GGA-PBEsol run on MoW3O12 (P1, #1) finished: highest zone-center phonon frequency of the computed cell = 1052 1/cm, E_mix (ref. WO3 and MoO3, both P21/c) = 2.640 meV/atom
r2SCAN meta-GGA run on In2SbP (P-4m2) finished: highest zone-center phonon frequency of the computed cell = 286.3 1/cm, E_mix (ref. InP and InSb, both F-43m) = 54.20 meV/atom
r2SCAN meta-GGA run on CdInSbS (Cm) finished: highest zone-center phonon frequency of the computed cell = 272.9 1/cm
rev-vdW-DF2 run on SrH2Se2 (C2/m) finished: highest zone-center phonon frequency of the computed cell = 2271 1/cm
r2SCAN meta-GGA run on HfZrTaNb5S12 (P1, #1) finished: highest zone-center phonon frequency of the computed cell = 422.4 1/cm, E_mix (ref. Zr2TaNb5S12 and Hf2TaNb5S12, both P1) = 0.199 meV/atom
r2SCAN meta-GGA run on chalcopyrite cadmium germanium arsenide (I-42d, #122) finished: highest zone-center phonon frequency of the computed cell = 261.9 1/cm
r2SCAN meta-GGA run on Hf2ZrCo3Zn3In3 (Imm2) finished: highest zone-center phonon frequency of the computed cell = 225.9 1/cm, E_mix (ref. ZrCoZnIn and HfCoZnIn, both F-43m) = -0.384 meV/atom
HSE06 hybrid DFT run on Ag2CdSiSe2Te2 (C2, #5) finished: highest zone-center phonon frequency of the computed cell = 402.4 1/cm
HSE06 hybrid DFT run on BeCu2SnS4 (I-4) finished: highest zone-center phonon frequency of the computed cell = 517.6 1/cm
HSE06 hybrid DFT run on BaZrAsPO8 (Cm, #8) finished: highest zone-center phonon frequency of the computed cell = 1166 1/cm
PET-MAD-S 1.6 (machine-learned potential) run on Ba2LaPt3Sn3 (R32, #155) finished: highest zone-center phonon frequency of the computed cell = 180.7 1/cm
r2SCAN meta-GGA run on CsAcSe2 (R-3m, #166) finished: highest zone-center phonon frequency of the computed cell = 145.9 1/cm
MACE-MPA-0+D3(BJ) (machine-learned potential) run on Mg2PbSe3 (C2/m, #12) finished: highest zone-center phonon frequency of the computed cell = 311.3 1/cm
MACE-MPA-0 (machine-learned potential) run on hexagonal PtPb finished: highest zone-center phonon frequency of the computed cell = 135.9 1/cm
r2SCAN meta-GGA run on zinc blende indium(III) nitride finished: highest zone-center phonon frequency of the computed cell = 573.0 1/cm
GGA-PBEsol run on Fr2Na3I2Cl3 (Cm) finished: highest zone-center phonon frequency of the computed cell = 213.6 1/cm, E_mix (ref. Fr2Na3I5 and Fr2Na3Cl5, both C2/m) = 15.18 meV/atom